DFT results

With r²SCAN+U, we obtain for Ni2 O7 Sn2 Sr1 (space group I4/mmm, #139) an atomic volume of 11.9 A^3/atom.
With r²SCAN+rVV10, we obtain for Ac1 K2 Pa1 Te4 (space group P2/m, #10) an atomic volume of 38.4 A^3/atom.
With r²SCAN+U+rVV10, we obtain for RbPbCo2Br8 (space group R-3) an atomic volume of 31.6 A^3/atom.
With r²SCAN+U, we obtain for Mg2 Ni1 O4 (space group Imma, #74) an atomic volume of 10.0 A^3/atom.
Calculations on MgRh6Ir (space group Fm-3m) with r²SCAN yield an atomic volume of 13.9 A^3/atom.
Calculations on F5 Pu1 Sr1 (space group C2/c, #15) with r²SCAN+U yield an atomic volume of 14.7 A^3/atom.
Calculations on Co1 Ni2 Pt1 Sc4 (space group R-3m, #166) with r²SCAN yield an atomic volume of 16.2 A^3/atom.
Calculations on Ge2 Ni3 Ru1 (space group Pmc21, #26) with r²SCAN yield an atomic volume of 12.3 A^3/atom.